DFT results

Compound; Space group; Method; Result
TaCo₃Zn₂; No. 65; DFT-r2SCAN; "first-neighbor distance r(Co–Zn) 2.49 Å; first-neighbor distance r(Ta–Co) 2.50 Å"
Zr5Al; Cm; DFT-r2SCAN; "nearest-neighbour Zr–Zr distance 2.98 Å; first-neighbor distance r(Zr–Al) 2.99 Å"